DFT results

1. Ge<sub>4</sub>Si<sub>3</sub> (R3m), -1.2% (0001) biaxial strain: GFN1-xTB (tight binding) strain-induced change in total energy 3.384 meV/atom, half-trace of the in-plane stress tensor (compression negative) -1.978 GPa
2. In3GaTe2Se2 (P3m1), -3.6% biaxial strain in the (0001) plane: PBE+D3(BJ) strain-induced change in total energy 18.38 meV/atom, half-trace of the in-plane stress tensor (compression negative) -2.834 GPa
3. ZnSiN<sub>2</sub> (zinc silicon nitride) (P2<sub>1</sub>/c), -1% (001) biaxial strain: DFT (PBE) strain-induced change in total energy 2.559 meV/atom, half-trace of the in-plane stress tensor (compression negative) -3.249 GPa
4. alpha-pearl ash (P6<sub>3</sub>/mmc), uniaxial strain ε = -3% along [0001]: DFT (PBE) strain-induced change in total energy 1.217 meV/atom, axial stress under uniaxial loading (tensile positive) -0.594 GPa
5. ordered In<sub>0.75</sub>Al<sub>0.25</sub>N (R3m), +0.8% (0001) biaxial strain: DFT (PBE) strain-induced change in total energy 1.485 meV/atom, half-trace of the in-plane stress tensor (compression negative) 2.138 GPa
6. FeAsS (P21/c), +2.25% shear strain between [100] and [010]: WC strain-induced change in total energy 3.117 meV/atom, shear stress σ<sub>s</sub> 3.129 GPa
7. ordered Sn<sub>0.25</sub>Ge<sub>0.625</sub>Si<sub>0.125</sub> (P3m1), +1.12% shear, axes [11-20] and [1-100]: DFT (PBEsol) strain-induced change in total energy 0.288 meV/atom, shear stress σ<sub>s</sub> 0.386 GPa
8. HfZrCN (Cm), uniaxial strain ε = -1.6% along [100]: PET-OMAD-S (machine-learned potential) strain-induced change in total energy 3.261 meV/atom, axial stress under uniaxial loading (tensile positive) -5.434 GPa
9. PbZrO3 (Amm2), -0.8% uniaxial strain along [100]: PET-OMAD-S+D3(BJ) (machine-learned potential) strain-induced change in total energy 0.576 meV/atom, axial stress under uniaxial loading (tensile positive) -1.641 GPa
10. GeSb<sub>2</sub>S<sub>2</sub>Te<sub>2</sub> (R3m), (0001)-plane biaxial strain: +3%, cell clamped out of plane: rev-vdW-DF2 (remark: doubtful) strain-induced change in total energy 15.38 meV/atom
11. LiMg<sub>2</sub> (P6<sub>3</sub>/mmc), uniaxial ε_[0001] = +2%, ε<sub>⊥</sub> = 0: PET-OMat-S (machine-learned potential) strain-induced change in total energy 1.514 meV/atom, axial stress under uniaxial loading (tensile positive) 1.089 GPa
12. SnSi4C5 (I-4m2), +3% biaxial strain in the (100) plane: PET-OMAD-S (machine-learned potential) strain-induced change in total energy 28.75 meV/atom, half-trace of the in-plane stress tensor (compression negative) 12.91 GPa
13. MnFe<sub>2</sub>Ni<sub>9</sub> (P-3m1), -1.5% (0001) biaxial strain: SevenNet-0 (machine-learned potential) strain-induced change in total energy 4.759 meV/atom, half-trace of the in-plane stress tensor (compression negative) -4.798 GPa
14. SnSe (tin(II) selenide), sheet, biaxial in-plane strain ε = +1.5%: PET-OMat-S (machine-learned potential) strain-induced change in total energy 4.661 meV/atom, mean in-plane 2D stress (positive = tensile) 1.028 N/m
15. Ba<sub>2</sub>SnTiO<sub>6</sub> (P4/mmm), -0.8% (001) biaxial strain: DFT (r2SCAN) strain-induced change in total energy 1.851 meV/atom, half-trace of the in-plane stress tensor (compression negative) -2.808 GPa
16. GaS (gallium monosulfide) (R-3m), uniaxial strain ε = -2% along [1-100]: PET-MAD-S 1.6+D3(BJ) (machine-learned potential) strain-induced change in total energy 2.843 meV/atom, axial stress under uniaxial loading (tensile positive) -2.142 GPa